Computed values

| Formula | Symmetry | Functional | Volume per atom [Å^3/atom] |
|---|---|---|---|
| tetragonal MgFe3Pd12 | P4/mmm, no. 123 | r2SCAN meta-GGA | 14.6 |
| BaSrGa2Si2 | P-3m1 | r2SCAN meta-GGA | 25.3 |
| monoclinic NaRuOBr4 | C2/m, no. 12 | r²SCAN+rVV10 | 23.5 |
| tetragonal NaTlCaF6 | P4_2nm, no. 102 | r2SCAN meta-GGA | 15.5 |